[DFT-LDA] tetragonal Ga3AlSb4 (space group No. 115): computed band gap = 0.00 eV
[GGA-PBE] orthorhombic SiGe2 (space group No. 58) (remark: without LO-TO splitting): highest phonon wavenumber at q = 0 (without LO–TO splitting) = 302 cm-1